* TlIrCrO6 (P312): M06-SX (remark: doubtful) largest spin moment on one atom 2.705 μB
* Zr$_5$Ir$_3$ (P6$_3$/mcm, No. 193), Au substitutional on Ir (Au$_\text{Ir}$), 16.7% Au: PBEsol density of states within about 0.4 eV of the Fermi level 0.919 states/eV per atom